DFT results

Calculations on an extra C atom in amorphous Mo2C (mean over cells, at the most stable site) with DFT (r2SCAN) (remark: a most stable site has a host atom moved to another place, and a lower one may have been missed; a learned potential made the glass) yield a first-neighbour distance of C of 2.06 angstrom and a number of nearest neighbors of C of 5.7.